At the LAK on r2SCAN geometries level, an In atom (neighbours O at 2.02, 2.11, 2.16 and 2.30 Å; H at 2.37 Å; nearest metal Zn at 2.80 Å; 2.32 Å from the defect) at an O vacancy holding one H (charge 0; as H on metal; the missing O was bonded to 3 In; nearest metals In at 2.2 Å, In at 2.3 Å, In at 2.4 Å, Zn at 3.2 Å and In at 3.7 Å) in low-density a-InGaZnO4 (ρ = 4.75 g/cm³) (remark: not checked against measurements; a learned potential made the glass; it may ionize in a larger cell; the isotropic part lacks core polarization; this form is never the stable one in HSE06) shows an isotropic ¹¹⁵In hyperfine coupling of 365 MHz, a principal ¹¹⁵In hyperfine value (smallest in size) of 319 MHz, a principal ¹¹⁵In hyperfine value (middle in size) of 325 MHz and a principal ¹¹⁵In hyperfine value (largest in size) of 452 MHz.

According to HSE06 on r2SCAN geometries, an In atom (neighbours O at 2.04, 2.05, 2.10 and 2.28 Å; nearest metal Ga at 3.07 Å; 2.33 Å from the defect) at an O vacancy with one H 3.4 Å away (charge 0; as H on metal; the missing O was bonded to 3 In and 1 Ga; the metals nearest to the vacant site are In at 1.6 Å, Ga at 2.2 Å, In at 2.3 Å, In at 3.3 Å and Ga at 3.6 Å) in amorphous oxide of In and Ga in the atomic ratio 1:1 (remark: not checked against measurements; a learned potential made the glass; this method's Ga and In couplings were 30 to 70% too small in two measured radicals; the isotropic part lacks core polarization; this form is never the stable one in HSE06) has an isotropic ¹¹⁵In hyperfine coupling of 774 MHz, a principal ¹¹⁵In hyperfine value (smallest in size) of 723 MHz, a principal ¹¹⁵In hyperfine value (middle in size) of 727 MHz and a principal ¹¹⁵In hyperfine value (largest in size) of 872 MHz.

According to r²SCAN, an In atom (neighbours O at 2.05, 2.09, 2.12, 2.19 and 2.34 Å; nearest metal Ga at 2.95 Å; 2.66 Å from the defect) at an O vacancy (charge +1; the missing O was bonded to 2 In, 1 Ga and 1 Zn; nearest metals Ga at 2.2 Å, Zn at 2.2 Å, In at 2.4 Å, In at 2.7 Å and In at 3.2 Å) in amorphous indium gallium zinc oxide with an atomic ratio of In:Ga:Zn = 2:1:1 (remark: not checked against measurements; a learned potential made the glass; this method's Ga and In couplings were 30 to 70% too small in two measured radicals; the isotropic part lacks core polarization; this form is never the stable one in HSE06) has an isotropic ¹¹⁵In hyperfine coupling of 291 MHz, a principal ¹¹⁵In hyperfine value (smallest in size) of 275 MHz, a principal ¹¹⁵In hyperfine value (middle in size) of 279 MHz and a principal ¹¹⁵In hyperfine value (largest in size) of 320 MHz.

At the r²SCAN level, an In atom (neighbours O at 2.18, 2.24, 2.28, 2.34, 2.39 and 2.54 Å; H at 1.82 Å; nearest metal In at 3.26 Å; 1.82 Å from the defect) at an O vacancy with one H 2.3 Å away (charge 0; as H on metal; the missing O was bonded to 3 In; the metals nearest to the vacant site are In at 1.9 Å, In at 2.1 Å, In at 2.2 Å, In at 2.9 Å and In at 3.3 Å) in amorphous oxide of In and Zn in the atomic ratio 5:1 (remark: not checked against measurements; a learned potential made the glass; it may ionize in a larger cell; this method's Ga and In couplings were 30 to 70% too small in two measured radicals; the isotropic part lacks core polarization; this form is never the stable one in HSE06) shows an isotropic ¹¹⁵In hyperfine coupling of 186 MHz, a principal ¹¹⁵In hyperfine value (smallest in size) of 177 MHz, a principal ¹¹⁵In hyperfine value (middle in size) of 178 MHz and a principal ¹¹⁵In hyperfine value (largest in size) of 204 MHz.

At the LAK on r2SCAN geometries level, an In atom (neighbours O at 2.08, 2.12, 2.22, 2.26 and 2.34 Å; nearest metal Ga at 2.98 Å; 3.16 Å from the defect) at an O vacancy holding one H (charge 0; as H on metal; the missing O was bonded to 2 In and 1 Ga; nearest metals Ga at 2.0 Å, In at 2.1 Å, In at 2.2 Å, In at 3.2 Å and Zn at 3.3 Å) in amorphous indium gallium zinc oxide with an atomic ratio of In:Ga:Zn = 1:2:1 (remark: not checked against measurements; a learned potential made the glass; it may ionize in a larger cell; the isotropic part lacks core polarization; this form is never the stable one in HSE06) shows an isotropic ¹¹⁵In hyperfine coupling of 998 MHz, a principal ¹¹⁵In hyperfine value (smallest in size) of 975 MHz, a principal ¹¹⁵In hyperfine value (middle in size) of 977 MHz and a principal ¹¹⁵In hyperfine value (largest in size) of 1040 MHz.

According to r²SCAN, an In atom (neighbours O at 2.05, 2.09 and 2.14 Å; nearest metal Zn at 3.14 Å; 1.86 Å from the defect) with the most spin in its sphere at an O vacancy with one H 4.2 Å away (charge 0; as H on metal; the missing O was bonded to 1 In and 2 Ga; the metals nearest to the vacant site are In at 1.9 Å, Zn at 2.0 Å, In at 2.4 Å, In at 2.5 Å and Ga at 3.4 Å) in amorphous indium gallium zinc oxide with an atomic ratio of In:Ga:Zn = 4:1:1 (remark: not checked against measurements; a learned potential made the glass; the structure isn't a minimum in HSE06; this method's Ga and In couplings were 30 to 70% too small in two measured radicals; the isotropic part lacks core polarization; this form is never the stable one in HSE06) has an isotropic ¹¹⁵In hyperfine coupling of 3457 MHz, a principal ¹¹⁵In hyperfine value (smallest in size) of 3360 MHz, a principal ¹¹⁵In hyperfine value (middle in size) of 3367 MHz and a principal ¹¹⁵In hyperfine value (largest in size) of 3644 MHz.

At the LAK on r2SCAN geometries level, an In atom (neighbours O at 2.11, 2.13, 2.25, 2.26, 2.27 and 2.50 Å; nearest metal Ga at 3.10 Å; 4.33 Å from the defect) at an O vacancy holding one H (charge 0; as H on metal; the missing O was bonded to 4 Ga; nearest metals Ga at 1.7 Å, Ga at 2.0 Å, Ga at 2.1 Å, Ga at 2.1 Å and Ga at 3.3 Å) in amorphous oxide of In and Ga in the atomic ratio 1:2 (remark: not checked against measurements; a learned potential made the glass; the isotropic part lacks core polarization; this form is never the stable one in HSE06) shows an isotropic ¹¹⁵In hyperfine coupling of 160 MHz, a principal ¹¹⁵In hyperfine value (smallest in size) of 156 MHz, a principal ¹¹⁵In hyperfine value (middle in size) of 156 MHz and a principal ¹¹⁵In hyperfine value (largest in size) of 167 MHz.

At the r²SCAN level, an In atom (neighbours O at 2.05, 2.07, 2.10, 2.16 and 2.18 Å; nearest metal Ga at 2.99 Å; 4.82 Å from the defect) at an O vacancy (charge +1; the missing O was bonded to 3 Ga; nearest metals Ga at 1.9 Å, Ga at 2.0 Å, Ga at 2.4 Å, Ga at 2.9 Å and In at 3.7 Å) in amorphous oxide of In and Ga in the atomic ratio 1:5 (remark: not checked against measurements; a learned potential made the glass; this method's Ga and In couplings were 30 to 70% too small in two measured radicals; the isotropic part lacks core polarization; this form is never the stable one in HSE06) shows an isotropic ¹¹⁵In hyperfine coupling of 50.9 MHz, a principal ¹¹⁵In hyperfine value (smallest in size) of 48.2 MHz, a principal ¹¹⁵In hyperfine value (middle in size) of 48.6 MHz and a principal ¹¹⁵In hyperfine value (largest in size) of 55.8 MHz.